Simulation summary

cubic TiPbF6 (space group Fm-3m), +3% uniaxial strain along [001]
functional: r2SCAN meta-GGA
static dielectric constant ε_0: 19.4

SiGe (space group P21), -3% uniaxial strain along [100], other dimensions held
functional: DFT (PBEsol)
static dielectric constant ε_0: 29.8

tetragonal Al2AgLiTe4 (space group I-4)
functional: DFT (PBEsol)
static dielectric constant ε_0: 9.5

HfZr3O8 (space group P1)
functional: DFT (PBEsol)
static dielectric constant ε_0: 19.9

perovskite TiCaO3 (space group Pnma)
functional: DFT (PBEsol)
static dielectric constant ε_0: 505.5
experiment: static permittivity = 167.7 (298 K, at 1 kHz)

trigonal Ca2SrS3 (space group P-3m1)
functional: GAM
static dielectric constant ε_0: 12.8

orthorhombic ordered BaSe0.25Te0.75 (space group Cmmm), +1.6% biaxial strain in the (001) plane, other dimensions held
functional: r2SCAN meta-GGA
static dielectric constant ε_0: 13.1

tetragonal AgLaOSe (space group P4/nmm), +2% uniaxial strain along [001], other dimensions held
functional: DFT (PBEsol)
remark: doubtful
static dielectric constant ε_0: 23.5

monoclinic ordered Ga0.5Al0.5P (space group C2/m), at 2 GPa
functional: r2SCAN meta-GGA
remark: doubtful
static dielectric constant ε_0: 11.3

B1 CaTe, at 1.5 GPa
functional: r2SCAN meta-GGA
static dielectric constant ε_0: 10.9

orthorhombic ordered Mg0.5Zn0.5S (space group Pna2_1), +1% biaxial strain in the (001) plane, other dimensions held
functional: r2SCAN meta-GGA
static dielectric constant ε_0: 7.6

rhombohedral Pb2TlRbCl6 (space group R3)
functional: DFT (PBEsol)
static dielectric constant ε_0: 16.8

tetragonal TaK2FrO4 (space group I-42m)
functional: DFT (PBEsol)
static dielectric constant ε_0: 10.8

trigonal CuYS2 (space group P3m1)
functional: DFT-LDA
static dielectric constant ε_0: 15.2

rhombohedral BeRb4P2 (space group R-3m)
functional: DFT (PBEsol)
remark: doubtful
static dielectric constant ε_0: 8.5

tetragonal ordered Cd0.2Mg0.8O (space group I-4m2), +4.5% shear strain between [001] and [100]
functional: r2SCAN meta-GGA
static dielectric constant ε_0: 6.6

SiN2 (space group Pa-3), +2% uniaxial strain along [111], other dimensions held
functional: r2SCAN meta-GGA
static dielectric constant ε_0: 11.1

cubic MgGeF6 (space group Fm-3m), on the lattice of MgTiF6
functional: SOGGA
static dielectric constant ε_0: 5.2

tetragonal ordered Cs0.5Rb0.5In0.5Ga0.5O2 (space group I-4)
functional: r2SCAN+D4
static dielectric constant ε_0: 10.9

cubic ordered Mg0.25Zn0.75Te (space group P-43m), -3% biaxial strain in the (110) plane
functional: DFT (PBEsol)
remark: doubtful
static dielectric constant ε_0: 10.4

In3Ga2Al2N7 (space group I-4m2)
functional: DFT (PBEsol)
remark: doubtful
static dielectric constant ε_0: 11.8

tetragonal Al3CuAs2Se2 (space group P-4m2)
functional: DFT (PBEsol)
remark: doubtful
static dielectric constant ε_0: 11.0

B3 CaSe
functional: r2SCAN meta-GGA
static dielectric constant ε_0: 6.0
experiment: CaSe (Fm-3m): static permittivity = 7.8

Sr2ZnO2Cl2 (space group C2/m)
functional: r2SCAN+D3(BJ)-ATM
static dielectric constant ε_0: 10.5

trigonal ScNaS2 (space group P-3m1)
functional: DFT (PBEsol)
static dielectric constant ε_0: 15.9

scheelite-type VLuO4
functional: r2SCAN meta-GGA
static dielectric constant ε_0: 15.9

Na2LaBiTe4 (space group P2/m)
functional: r2SCAN meta-GGA
static dielectric constant ε_0: 33.0

tetragonal ordered Sn0.25Ge0.5Si0.25S2 (space group P-4)
functional: r2SCAN+D3(BJ)-ATM
static dielectric constant ε_0: 8.3

tetragonal ZnLiKSe2 (space group I-4m2)
functional: DFT (PBEsol)
static dielectric constant ε_0: 11.3

tetragonal SnAgBaNaS4 (space group I-4), at 3 GPa
functional: DFT (PBEsol)
static dielectric constant ε_0: 12.1

FrTlBr2 (space group R-3m)
functional: r2SCAN meta-GGA
static dielectric constant ε_0: 10.7

Ba2SrLa3N3O3 (space group Cm)
functional: r2SCAN+D3(BJ)
static dielectric constant ε_0: 47.1